Computed values

crystal  symmetry  system  method  remark  result
CaCu2O3  Pmmn, orthorhombic  neutral O monovacancy, Wyckoff position 4e at (0.25, 0.08, 0.59), O-rich limit  r2SCAN meta-GGA  -  E_f 2.72 eV
Ba2Hf3O8  C2/m  interstitial Hf  r2SCAN with HSE06 band edges  further charges may be stable  number of unpaired electrons in the +4 charge state 0.00; number of unpaired electrons in the +3 charge state 1; number of unpaired electrons in the +2 charge state 0.00
CaTa2O6  C2/m  (001) surface, ending in half a plane of Ca over O  r2SCAN meta-GGA  -  mean in-plane tensile surface stress -0.8 N/m
2H-WSe2  P63/mmc, hexagonal  vacancy–Nb defect pair (V_W–Nb_W)  r2SCAN meta-GGA  -  E_bind ((Nb_W-V_W)′ formed from Nb_W′ + V_W^×, energy cost of separating the pair) 0.22 eV; E_bind ((Nb_W-V_W)′′ formed from Nb_W′ + V_W′, energy cost of separating the pair) -0.14 eV; E_bind ((Nb_W-V_W)′′′ formed from Nb_W′ + V_W′′, energy cost of separating the pair) -0.49 eV